nonpolar orthorhombic Pbcn HfO2 co-doped with 6.25 cat.% Gd and 3.12 cat.% Ce and charge-compensated by vacancies on 1.56% of the oxygen sites, stress-free, one quasi-random Hf29Gd2CeO63 cell by r2SCAN meta-GGA (remark: not checked against measurements; 4f levels left out) => calculated band gap (counting any defect levels) 2.3 eV